Lu2 Mo2 O7 (I41/a, tetragonal); r2SCAN+U, quasi-harmonic to first order; mean linear thermal expansion at 300 K by r2SCAN+U: 12.1 10⁻⁶/K; mean linear thermal expansion from 300 to 1000 K by r2SCAN+U: 13.2 10⁻⁶/K; mean Grüneisen parameter at 300 K by r2SCAN+U: 2.67; thermal pressure coefficient at 300 K by r2SCAN+U: 7.16 MPa/K
Ba1 Cu2 O4 (C2/m, monoclinic); r2SCAN+U, quasi-harmonic to first order; mean linear thermal expansion at 300 K by r2SCAN+U: 11.6 10⁻⁶/K; mean Grüneisen parameter at 300 K by r2SCAN+U: 0.91; thermal pressure coefficient at 300 K by r2SCAN+U: 1.84 MPa/K; thermal expansion along a at 300 K by r2SCAN+U: 20.1 10⁻⁶/K; thermal expansion along b at 300 K by r2SCAN+U: 0.5 10⁻⁶/K; thermal expansion along c at 300 K by r2SCAN+U: 15.5 10⁻⁶/K
Ca1 Mn4 O5 (I4/m, tetragonal); r2SCAN+U, quasi-harmonic to first order; mean linear thermal expansion at 300 K by r2SCAN+U: 13.7 10⁻⁶/K; mean linear thermal expansion from 300 to 1000 K by r2SCAN+U: 15.0 10⁻⁶/K; mean Grüneisen parameter at 300 K by r2SCAN+U: 1.94; thermal pressure coefficient at 300 K by r2SCAN+U: 5.92 MPa/K
Li3CrF6 (R3); r2SCAN+U, quasi-harmonic to first order; mean linear thermal expansion at 300 K by r2SCAN+U: 28.0 10⁻⁶/K; mean Grüneisen parameter at 300 K by r2SCAN+U: 1.50; thermal pressure coefficient at 300 K by r2SCAN+U: 5.10 MPa/K
2H-CuAlO2 (P63/mmc); r2SCAN+U, quasi-harmonic to first order; mean linear thermal expansion at 300 K by r2SCAN+U: 6.3 10⁻⁶/K; mean linear thermal expansion from 300 to 1000 K by r2SCAN+U: 8.3 10⁻⁶/K; mean Grüneisen parameter at 300 K by r2SCAN+U: 1.12; thermal pressure coefficient at 300 K by r2SCAN+U: 3.30 MPa/K; thermal expansion along a at 300 K by r2SCAN+U: 8.4 10⁻⁶/K; thermal expansion along b at 300 K by r2SCAN+U: 8.4 10⁻⁶/K; vs measured: CuAlO2 (delafossite, R-3m): linear thermal expansion coefficient = 11.2 10⁻⁶/K (along a, 298 to 1273 K)
Pt2TiO6 (Pnnm); r2SCAN+U, quasi-harmonic to first order; mean linear thermal expansion at 300 K by r2SCAN+U: 5.6 10⁻⁶/K; mean linear thermal expansion from 300 to 1000 K by r2SCAN+U: 7.0 10⁻⁶/K; mean Grüneisen parameter at 300 K by r2SCAN+U: 1.37; thermal pressure coefficient at 300 K by r2SCAN+U: 3.78 MPa/K
As1 La1 O6 Ti1 (P6322, hexagonal); r2SCAN+U, quasi-harmonic to first order; mean linear thermal expansion at 300 K by r2SCAN+U: 4.5 10⁻⁶/K; mean linear thermal expansion from 300 to 1000 K by r2SCAN+U: 5.7 10⁻⁶/K; mean Grüneisen parameter at 300 K by r2SCAN+U: 0.84; thermal pressure coefficient at 300 K by r2SCAN+U: 2.01 MPa/K